amorphous SiO2 surface with an OH density of 4.1 nm⁻², etch step (*O)2SiF2 + HF(g) → (*O)SiF3 + *OH (HF breaking the Si-O back bond), at a site where one Si atom starts bonded to F at 1.58, F at 1.58, O at 1.59, O at 1.61 Å, 1.45 nm² cell
functional: transition-state theory on HSE06-D3(BJ)//r2SCAN+rVV10
remark: r2SCAN+rVV10 missed its lab check on barriers; one patch of a glass that a learned potential made; one site of one small amorphous model; the surface is metastable, as it has a lower form
log10 of the gas-surface reaction rate per open site in s⁻¹ at 1 Torr and 25 °C, gas phase as the initial state: -6.7
log10 of the gas-surface reaction rate per open site in s⁻¹ at 1 Torr and 250 °C, gas phase as the initial state: -2.8
log10 of the gas-surface reaction rate per open site in s⁻¹ at 1 Torr and 600 °C, gas phase as the initial state: -0.7
log10(k/s⁻¹) from the adsorbed state at 25 °C: 0.0
log10(k/s⁻¹) from the adsorbed state at 250 °C: 5.4

otherwise hydrogen-covered silicon (001)-(2×1) surface with SB steps in the rebonded configuration, reaction SiH2I2(g) → SiH2I* + I* (dissociative adsorption) at two neighbouring rebonded atoms at a step's foot (bare Si and bare Si), 4.73 nm² cell
functional: transition-state theory on rev-vdW-DF2//r2SCAN+rVV10
remark: r2SCAN+rVV10 missed its lab check on barriers
common logarithm of the barrier-crossing frequency per free site, in s⁻¹, from the gas at 1 Torr and 800 °C: 3.8
common logarithm of the barrier-crossing frequency per free site, in s⁻¹, from the gas at 1 Torr and 1000 °C: 3.4
log10(k/s⁻¹) from the adsorbed state at 400 °C: 11.8
log10(k/s⁻¹) from the adsorbed state at 600 °C: 11.9
log10(k/s⁻¹) from the adsorbed state at 800 °C: 12.0
log10(k/s⁻¹) from the adsorbed state at 1000 °C: 12.1

clean Si(001)-2x1, one subsurface Ge just under the site, reaction SiH4(g) → SiH3* + H* (dissociative adsorption) at the two atoms of one dimer (bare Si and bare Si), 2.36 nm² cell
functional: transition-state theory on HSE06-D3(BJ)//r2SCAN+rVV10
remark: r2SCAN+rVV10 missed its lab check on barriers
common logarithm of the barrier-crossing frequency per free site, in s⁻¹, from the gas at 1 Torr and 400 °C: 4.2
common logarithm of the barrier-crossing frequency per free site, in s⁻¹, from the gas at 1 Torr and 600 °C: 4.0
common logarithm of the barrier-crossing frequency per free site, in s⁻¹, from the gas at 1 Torr and 800 °C: 3.9
common logarithm of the barrier-crossing frequency per free site, in s⁻¹, from the gas at 1 Torr and 1000 °C: 3.8
log10(k/s⁻¹) from the adsorbed state at 400 °C: 10.1
log10(k/s⁻¹) from the adsorbed state at 600 °C: 10.6